First-principles data

r²SCAN predicts that Cs<sub>3</sub>GdSb<sub>2</sub>O<sub>6</sub> (P-3m1, no. 164) (evaluated at temperature T = 300 K) has an upper cut-off frequency enclosing 50% of the integrated spectral thermal conductivity κ(ω) of 35 1/cm and an upper cut-off frequency enclosing 90% of the integrated spectral thermal conductivity κ(ω) of 100 1/cm.